{"formula": "adsorption system of SiHCl3 on hydroxylated In2O3(111) (bixbyite), 3.4 bridging OH nm^-2", "case": "coverage 0.56 per nm², intact", "xc": "r2SCAN+rVV10", "distortion energy of the surface on adsorption [eV]": 0.92, "ΔE_def of the adsorbate [eV]": 2.83, "interaction energy (E_int) of the distorted fragments, adsorbate and surface [eV]": -5.24, "E_ads,nl (nonlocal dispersion part of the adsorption energy) [eV]": -0.43, "change in zero-point energy upon adsorption [eV]": 0.04, "highest adsorbate harmonic frequency [cm⁻¹]": 2072}
{"formula": "amorphous In-Ga-Zn oxide (In:Ga:Zn = 2:1:1)", "case": "Ga atom (bonded to 4 O; 3.70 Å from the defect) at interstitial H (charge -1; as H on metal; nearest metals In at 1.8 Å, In at 2.7 Å, Zn at 2.8 Å, Zn at 2.9 Å and Zn at 3.5 Å)", "xc": "HSE06 on r2SCAN geometries", "remark": "such values missed their lab check; a learned potential made the glass; usually not the lowest form at this charge; the sign means little, as η is near 1", "⁷¹Ga NMR quadrupolar coupling parameter C_Q [MHz]": -10.6}
{"formula": "a-InGaZnO4 obtained at a quenching rate of 3 K ps⁻¹", "case": "O atom (bonded to 3 In and 1 Zn; 3.88 Å from the defect) at an O vacancy (charge +2; the missing O was bonded to 1 Ga and 2 Zn; nearest metals Zn at 2.2 Å, Ga at 2.7 Å, Zn at 2.8 Å, Zn at 3.0 Å and Ga at 3.5 Å)", "xc": "LAK on r2SCAN geometries", "remark": "such values missed their lab check; a learned potential made the glass; includes a lasting rearrangement of the glass; the sign means little, as η is near 1", "nuclear quadrupole coupling constant C_Q of ¹⁷O [MHz]": -1.58}
{"formula": "reaction AlH3(N(CH3)3)* → AlH3* + N(CH3)3* on Al-terminated RuAl(100) precovered with 7.4 CO per nm²", "case": "1.07 nm² cell", "xc": "harmonic transition-state theory on rev-vdW-DF2", "remark": "this method missed its lab check on clean surfaces' barriers; only an estimate, as no saddle converged; may be too fast, as any rise to the separated fragments isn't counted", "base-10 logarithm of the forward reaction rate constant in s⁻¹ at 200 °C": 0.9, "base-10 logarithm of the forward reaction rate constant in s⁻¹ at 300 °C": 3.2, "base-10 logarithm of the forward reaction rate constant in s⁻¹ at 400 °C": 4.8, "log10 of the unblocked reaction probability per gas-surface encounter at 300 °C (no blocking by the layer)": 0.0}
{"formula": "Au_5 cluster on β-Si3N4(10-10) with 4.5 NH2 and 4.5 NH groups per nm²", "case": "unreacted with the surface", "xc": "rev-vdW-DF2", "remark": "the same calculation in r2SCAN+rVV10 missed its lab check", "heaped or upright minus flat-lying energy difference [eV]": 0.21}
{"formula": "the aqueous cleavage of the Si-N bond of Si(NHSiH3)2F-NHSiH3 (a cluster model of silicon nitride) by HF with H3PO4", "case": "3 further explicit waters, etchant at 1 mol/L, its parts already together, associative path", "xc": "r2SCAN-D4/SMD//B3LYP-D4", "remark": "this method missed its lab check; another of the molecules may react from a side branch more easily; rough, as its top isn't a saddle; ωB97M-V's Si-N barriers are far below those from measured etch rates", "overall free-energy barrier ΔG‡ (25 °C, largest climb from the reactants or any earlier minimum) [kJ/mol]": 33.9, "per-bond log10 TST rate (rate in s⁻¹) for 1 M preassociated etchant at T = 25 °C": 6.9}
{"formula": "a free-standing (010) film of 6 cation layers cut from polar orthorhombic (Pmn21) HfO2", "case": "indexed on a 3.4 × 5.1 × 3.8 Å cell, with 1 H2O taken up on each face per 26 Å² cell", "xc": "r2SCAN+rVV10", "remark": "not checked against measurements", "effective coordination number (ECoN) of cation layer 1, counted from the surface (average of the two surfaces)": 6.5, "effective coordination number (ECoN) of cation layer 2, counted from the surface (average of the two surfaces)": 6.4, "effective coordination number (ECoN) of cation layer 3, counted from the surface (average of the two surfaces)": 6.7}
{"formula": "isolated Ag adatom on Rh(100)", "xc": "r2SCAN+rVV10", "remark": "the program warned about an electronic state", "closest Rh separation at the energetically most favourable adsorption site [angstrom]": 2.74, "vertical adatom height in the most favourable adsorption site, referenced to the clean surface's outermost atom [angstrom]": 1.95, "Bader partial charge at the energetically preferred site [e]": 0.10, "absolute value of the Hirshfeld-projected spin moment on the adatom, most stable site [μB]": 0.00}
{"formula": "gaseous Pt(CO)2(OH2)", "case": "name: aquadicarbonylplatinum", "xc": "binary-encounter-Bethe (BEB) theory on G0W0 levels//ωB97X-D3(BJ)", "remark": "not checked against measurements", "total electron impact ionisation cross-section at 10 eV [Å²]": 0.510, "total electron impact ionisation cross-section at 12 eV [Å²]": 1.65, "total electron impact ionisation cross-section at 15 eV [Å²]": 3.24, "total electron impact ionisation cross-section at 20 eV [Å²]": 6.33, "total electron impact ionisation cross-section at 30 eV [Å²]": 11.1, "total electron impact ionisation cross-section at 50 eV [Å²]": 15.1}
{"formula": "HZO", "sg": "No. 7", "case": "Hf-site Co, polar orthorhombic phase, Hf and Zr in alternate (001) planes, charge 0, spin 5/2, about C1 symmetry, nucleus: Zr with 7 O at 2.05 to 2.29 Å, 3.65 Å from the atom with the most spin", "xc": "DFT-HSE06", "remark": "hardly checked against measurements for such a metal; a lower, rearranged state exists; the isotropic part is numerically unsure by about 3 MHz; the isotropic part lacks core polarization", "⁹¹Zr principal hyperfine coupling constant of smallest magnitude [MHz]": -1.67, "intermediate-magnitude principal value of the ⁹¹Zr hyperfine tensor [MHz]": -1.97, "⁹¹Zr hyperfine interaction tensor eigenvalue of greatest magnitude [MHz]": -3.13}
{"formula": "amorphous mixed oxide of indium, gallium and zinc in the atomic proportions 4:1:1", "case": "In atom (bonded to 5 O at 2.06 to 2.30 Å), defect-free, quenched sample 6", "xc": "LAK on r2SCAN geometries", "remark": "such values missed their lab check, which had only other elements; a learned potential made the glass", "C_Q(¹¹⁵In) [MHz]": -288}
{"formula": "gas-phase dissociative electron attachment e⁻ + SnH3(NEt2) → SnH2(NEt2) + H⁻", "xc": "CCSD(T)//ωB97X-D3(BJ)", "remark": "not checked against measurements", "reaction threshold energy from thermochemistry at 0 K [eV]": 2.32}